amorphous oxide with a metal composition of In:Ga:Zn = 1:2:1, O atom (bonded to 2 In and 1 Ga; 2.99 Å from the defect) at interstitial H (charge +1; as a hydroxyl; nearest metals In at 2.7 Å, Ga at 2.9 Å, In at 2.9 Å, Ga at 3.2 Å and Ga at 3.3 Å) by LAK on r²SCAN geometries (remark: such values missed their lab check; a learned potential made the glass; includes a lasting rearrangement of the glass) → oxygen-17 quadrupolar coupling C_Q 4.99 MHz